First-principles data

At the SG4 level, GaK2F5 (space group P4/mmm, No. 123) (remark: without LO-TO splitting) shows a highest zone-center phonon frequency of 505 cm-1.
According to OFR2, Cd2MgSeSTe (space group Cm, No. 8) (remark: doubtful: it includes the strain energy of another functional's geometry) has an energy of mixing from MgCd2S2Te and MgCd2Se2Te in the Imm2 structure of 0.895 meV/atom.
According to LDA, W4NbSc (space group F-43m, No. 216) has a volume of 17.1 Å³/atom.
According to HSE06, Zr3MnO (space group Pm-3m) (-3% uniaxial strain along [110], other dimensions held) has a lowest optical phonon at the zone centre (negative if imaginary) of 155.2 cm⁻¹.
According to r2SCAN, Cd4SSe3 (space group Pm, No. 6) has a volume of 28.0 Å³/atom.
At the HSE06 level, CoIrV (space group P63/mmc, No. 194) ((0001) biaxial strain, ε = +0.75%) shows a lowest optical phonon at the zone centre (negative if imaginary) of 122.2 cm⁻¹.
According to PET-OMat-S (machine-learned potential), InCd2CuSe4 (space group Cm, No. 8) has a formation energy of -0.51 eV/atom.
At the r2SCAN level, FeCaOS (space group P21, No. 4) shows a density of 3.414 g/cm³, a mean distance to the nearest neighbour of 2.127 Å, a lattice constant a of 3.776 Å, a lattice constant b of 5.729 Å, a lattice constant c of 6.744 Å and a β of the conventional cell of 106.2 °.
According to SevenNet-l3i5 (machine-learned potential), Heusler FeCo2In (space group Fm-3m) has a lowest optical phonon at the zone centre (negative if imaginary) of 127.8 cm⁻¹.
At the r2SCAN level, Zr2SSeTe2 (space group P3m1, No. 156) (under 1.5 GPa) shows a density of states within about 0.2 eV of the Fermi level of 0.149 states/eV per atom.
According to RPA@r2SCAN, lithium sodium sulfate (NaLiSO4) (space group I-4, No. 82) has a formation energy of -2.02 eV/atom.
According to PET-MAD-S 1.6 (machine-learned potential), SnTi2Mg (space group P4/mmm, No. 123) has an elastic constant C44 of 70.41 GPa, a Poisson's ratio (Hill average) of 0.250, a longitudinal speed of sound in a polycrystal of 5.531 km/s, a transverse speed of sound in a polycrystal of 3.192 km/s and an elastic Debye temperature of 397.6 K.